Simulation summary

Compound; Symmetry; Method; Result
MoInOF2; P4/mmm, No. 123; r2SCAN+U; "elastic constant (C11) 205 GPa; elastic constant (C12) 41.2 GPa; elastic constant (C13) 57.9 GPa; elastic constant (C33) 286 GPa; elastic constant (C44) 32.0 GPa; elastic constant (C66) 13.3 GPa"
Mg2Ag2Sn; P4/mbm; DFT (r2SCAN); "absorption of a small sphere in water (400 to 700 nm) 9.2 μm²/μm³; absorption of a small sphere in water (700 to 1350 nm) 1.9 μm²/μm³"